r²SCAN+rVV10 predicts that FrEuBi [P4/nmm] has an average net Bader charge per Fr atom of 0.65 e, an average net Bader charge per Eu atom of 1.19 e and an average net Bader charge per Bi atom of -1.84 e.

DFT-r2SCAN predicts that SrYb(CN2)Cl2 [Cm] has an average net Bader charge per Sr atom of 1.62 e, an average net Bader charge per Yb atom of 1.64 e, an average net Bader charge per C atom of 1.72 e, an average net Bader charge per N atom of -1.66 e and an average net Bader charge per Cl atom of -0.83 e.

DFT-r2SCAN predicts that Ti2CoRh [P4/mmm] has an average net Bader charge per Ti atom of 1.37 e, an average net Bader charge per Co atom of -1.24 e and an average net Bader charge per Rh atom of -1.51 e.

DFT-r2SCAN gives V5Mo4Rh [P4/mmm] an average net Bader charge per V atom of 0.74 e, an average net Bader charge per Mo atom of -0.63 e and an average net Bader charge per Rh atom of -1.20 e.

r²SCAN+U+rVV10 predicts that KCaMnBr6 [P-31c] has an average net Bader charge per K atom of 0.85 e, an average net Bader charge per Ca atom of 1.56 e, an average net Bader charge per Mn atom of 1.44 e and an average net Bader charge per Br atom of -0.64 e.

DFT-r2SCAN predicts that CuSnO(AsO4) [C2/c] has an average net Bader charge per Cu atom of 0.81 e, an average net Bader charge per Sn atom of 2.65 e, an average net Bader charge per As atom of 2.80 e and an average net Bader charge per O atom of -1.25 e.

r²SCAN+rVV10 gives Cs3PrAc2Se6 [C2/m] an average net Bader charge per Cs atom of 0.78 e, an average net Bader charge per Pr atom of 1.91 e, an average net Bader charge per Ac atom of 2.01 e and an average net Bader charge per Se atom of -1.38 e.

r²SCAN+rVV10 gives KAlSb4 [Pnma] an average net Bader charge per K atom of 0.79 e, an average net Bader charge per Al atom of 1.72 e and an average net Bader charge per Sb atom of -0.63 e.

DFT-r2SCAN gives Ti5CrRu4 [P4/mmm] an average net Bader charge per Ti atom of 1.35 e, an average net Bader charge per Cr atom of -0.78 e and an average net Bader charge per Ru atom of -1.49 e.

DFT-r2SCAN predicts that Na3LiTi2O6 [C2/m] has an average net Bader charge per Na atom of 0.86 e, an average net Bader charge per Li atom of 0.90 e, an average net Bader charge per Ti atom of 2.31 e and an average net Bader charge per O atom of -1.35 e.

DFT-r2SCAN predicts that Ca2Au2Sn3 [C2/m] has an average net Bader charge per Ca atom of 1.41 e, an average net Bader charge per Au atom of -1.25 e and an average net Bader charge per Sn atom of -0.11 e.

DFT-r2SCAN predicts that Cu2Cr3TaS8 [Pm] has an average net Bader charge per Cu atom of 0.59 e, an average net Bader charge per Cr atom of 1.38 e, an average net Bader charge per Ta atom of 2.11 e and an average net Bader charge per S atom of -0.93 e.

DFT-r2SCAN gives Ba(O2)2 (barium superoxide) [C2] an average net Bader charge per Ba atom of 1.66 e and an average net Bader charge per O atom of -0.42 e.

DFT-r2SCAN gives Ti2TeSe [P2_1/c] an average net Bader charge per Ti atom of 1.26 e, an average net Bader charge per Te atom of -1.16 e and an average net Bader charge per Se atom of -1.36 e.

DFT-r2SCAN predicts that LaScNiP2 [P6_3mc] has an average net Bader charge per La atom of 1.60 e, an average net Bader charge per Sc atom of 1.65 e, an average net Bader charge per Ni atom of -0.31 e and an average net Bader charge per P atom of -1.47 e.

DFT-r2SCAN predicts that Ca4InGe4 [C2/c] has an average net Bader charge per Ca atom of 1.36 e, an average net Bader charge per In atom of -0.29 e and an average net Bader charge per Ge atom of -1.28 e.

DFT-r2SCAN predicts that Co2CrGa [P4/mmm] has an average net Bader charge per Co atom of -0.46 e, an average net Bader charge per Cr atom of 0.70 e and an average net Bader charge per Ga atom of 0.22 e.

DFT-r2SCAN gives SrRu3O12 [R3c] an average net Bader charge per Sr atom of 1.69 e, an average net Bader charge per Ru atom of 2.33 e and an average net Bader charge per O atom of -0.72 e.

r²SCAN+U gives Mn4O7F [P21] an average net Bader charge per Mn atom of 2.01 e, an average net Bader charge per O atom of -1.04 e and an average net Bader charge per F atom of -0.73 e.

DFT-r2SCAN gives Sr3La4O9 [R3] an average net Bader charge per Sr atom of 1.58 e, an average net Bader charge per La atom of 2.05 e and an average net Bader charge per O atom of -1.44 e.

DFT-r2SCAN predicts that Mg6ZnIn12 [R-3] has an average net Bader charge per Mg atom of 1.44 e, an average net Bader charge per Zn atom of -1.08 e and an average net Bader charge per In atom of -0.63 e.

DFT-r2SCAN gives Ta4NbIr5 [P4/mmm] an average net Bader charge per Ta atom of 1.31 e, an average net Bader charge per Nb atom of 1.21 e and an average net Bader charge per Ir atom of -1.29 e.

DFT-r2SCAN gives ZrPt5Ga [P4/mmm] an average net Bader charge per Zr atom of 1.97 e, an average net Bader charge per Pt atom of -0.56 e and an average net Bader charge per Ga atom of 0.84 e.

r²SCAN+rVV10 predicts that CuSbS2 (copper antimony disulphide) [P-1] has an average net Bader charge per Cu atom of 0.50 e, an average net Bader charge per Sb atom of 1.21 e and an average net Bader charge per S atom of -0.85 e.

DFT-r2SCAN gives SrAc2PtO6 [P2_1/c] an average net Bader charge per Sr atom of 1.55 e, an average net Bader charge per Pt atom of 1.56 e, an average net Bader charge per Ac atom of 2.26 e and an average net Bader charge per O atom of -1.27 e.

DFT-r2SCAN gives La2AuZn3Ge4 [P-4m2] an average net Bader charge per La atom of 1.56 e, an average net Bader charge per Au atom of -0.87 e, an average net Bader charge per Zn atom of 0.07 e and an average net Bader charge per Ge atom of -0.62 e.

DFT-r2SCAN gives CdThF6 [Fm-3m] an average net Bader charge per Cd atom of 1.57 e, an average net Bader charge per Th atom of 3.03 e and an average net Bader charge per F atom of -0.77 e.

r²SCAN+rVV10 predicts that γ-germanium(II) selenide [P6_3mc] has an average net Bader charge per Ge atom of 0.57 e and an average net Bader charge per Se atom of -0.57 e.

DFT-r2SCAN gives Nb6VZn [I4/mmm] an average net Bader charge per Nb atom of 0.09 e, an average net Bader charge per V atom of 0.17 e and an average net Bader charge per Zn atom of -0.70 e.

DFT-r2SCAN predicts that RaZn2Si2O7 [Cmcm] has an average net Bader charge per Ra atom of 1.72 e, an average net Bader charge per Zn atom of 1.36 e, an average net Bader charge per Si atom of 3.31 e and an average net Bader charge per O atom of -1.58 e.

DFT-r2SCAN gives LaCuSi2 [Cmcm] an average net Bader charge per La atom of 1.45 e, an average net Bader charge per Cu atom of -0.27 e and an average net Bader charge per Si atom of -0.59 e.

DFT-r2SCAN predicts that KInSiF6 [P312] has an average net Bader charge per K atom of 0.90 e, an average net Bader charge per In atom of 0.98 e, an average net Bader charge per Si atom of 3.41 e and an average net Bader charge per F atom of -0.88 e.